Crystal	System	Method	Remark	Rh Bader charge (ground state) [e]	QTAIM charge of Rh in the presence of the core hole, including the hole's charge [e]	Range of initial-state Rh 3d5/2 core-level shifts among like atoms (max − min) [eV]
uncovered (111) face of rhodium	surface Rh atom (bonded to 9 Rh, and to Mg of the adsorbate; level with the adsorbate-free surface's top heavy atom; one of 2 alike) beside intact adsorbed MgCp2, coverage = 1.01/nm2	r2SCAN on r2SCAN+rVV10 geometries	partly dissociated, with a bond stretched by over 18%; at best metastable, as a reacted form is lower	-0.29	-0.36	0.07